Calculated properties

According to G0W0@ωB97X-D3(BJ)//ωB97X-D3(BJ), gaseous B(OiPr)3 (name: triisopropoxyborane) has a binding energy of the occupied level numbered 7 from the HOMO, degenerate sets counted once of 13.1 eV, a binding energy of the occupied level numbered 8 from the HOMO, degenerate sets counted once of 13.8 eV, a binding energy of the occupied level numbered 9 from the HOMO, degenerate sets counted once of 13.9 eV, a binding energy of the occupied level numbered 10 from the HOMO, degenerate sets counted once of 14.9 eV, a binding energy of the occupied level numbered 11 from the HOMO, degenerate sets counted once of 15.1 eV and a binding energy of the occupied level numbered 12 from the HOMO, degenerate sets counted once of 15.5 eV.
At the HSE06 on r2SCAN geometries level, amorphous SiOₓ (x = 1.5) containing one interstitial Ir atom (in charge state +2, EF = (E_VBM + E_CBM)/2, averaged over the most favourable site per cell) (remark: not checked against measurements; the glass is a bond-switching model; the glass settled further in some cells) shows a solution energy relative to a free Ir atom of -2.37 eV.
At the r2SCAN+rVV10 level, the reconstructed fluorinated wurtzite ZnO(10-10) surface bearing F, after adsorption of 1.5 HF molecules per nm² (1.34 nm^2 surface supercell) (remark: a rebuilt layer, which a real surface needn't reach) shows a back bonds broken per computational cell of 3.
At the ωB97M-V/C-PCM//B3LYP-D4 level, the breaking of the Al-N bond in a cluster model of AlN, AlCl₂(H₂O)-NHAl(OH)₂(H₂O), on reaction with H₃PO₄ in the aqueous phase (3 additional explicit waters, etchant concentration 1 mol/L, via initial coordination of the entering group to the metal) (remark: this method missed its lab check; includes the metal's uptake of water; the metal may hold too few waters; forms with a further bridge, which can be much lower, were left out) shows a Gibbs free energy of the reactant complex relative to the separated reactants at 25 °C of -31.1 kJ/mol, a Gibbs free energy of the first transition state (Al-O bond formation) relative to the separated reactants at 25 °C of -19.0 kJ/mol, a Gibbs free energy of the intermediate (bond intact, new non-water ligand on the metal) relative to the separated reactants at 25 °C of -61.7 kJ/mol, a Gibbs energy at 25 °C of the second transition state, where the aluminum–nitrogen bond breaks, referenced to infinitely separated reactants of 3.9 kJ/mol and a G(product complex) − G(separated reactants) at 25 °C of -114.7 kJ/mol.
At the HSE06-D3(BJ)//r2SCAN+rVV10 with a CCSD(T) cluster correction level, the etch step (*Si)SiBr3 → *SiBr + SiBr2(g) (SiBr2 leaving; once the site has reacted with 2 HBr) on Si(100)(2×1) with two H atoms per dimer (one on each Si) (supercell cross-section 1.18 nm²) (remark: r2SCAN+rVV10 missed its lab check on barriers; may include the relief of strain in an etched pit; the saddle may be that of another motion) shows a reverse barrier from the adsorbed products of 0.27 eV.
According to DFT (r2SCAN), an O atom (bonded to 1 In and 3 Zn at 1.96 to 2.09 Å) in a-InZnO (In:Zn = 1:2) (pristine structure from quench run 7) (remark: such values missed their lab check; a learned potential made the glass) has a ¹⁷O quadrupolar coupling constant C_Q of -1.62 MHz and an EFG tensor asymmetry of 0.80.
According to ωB97M-V//ωB97X-D3(BJ), vapor-phase SiF₂ insertion into a bond of Sn(CH₃)₄ producing Sn(SiF₂CH₃)(CH₃)₃ has an Eckart tunnelling correction κ for the highest-energy TS at 100 °C of 1.1, an Eckart tunnelling correction κ for the highest-energy TS at 200 °C of 1, an Eckart tunnelling correction κ for the highest-energy TS at 300 °C of 1 and an Eckart tunnelling correction κ for the highest-energy TS at 400 °C of 1.
At the LAK on r2SCAN geometries level, a Zn atom (bonded to 4 O; 2.88 Å from the defect) at an O vacancy (charge +2; the missing O was bonded to 2 In and 1 Zn; nearest metals In at 2.2 Å, In at 2.3 Å, Zn at 2.5 Å, Zn at 2.9 Å and Ga at 3.5 Å) in amorphous oxide with a metal composition of In:Ga:Zn = 2:1:2 (remark: such values missed their lab check; a learned potential made the glass; the sign means little, as η is near 1) shows a ⁶⁷Zn NMR quadrupolar coupling parameter C_Q of 13.3 MHz.